Simulation summary

## TaRu in Cmcm, on the lattice of TaCu
hybrid DFT (HSE06) results
theoretical band gap: 0.00 eV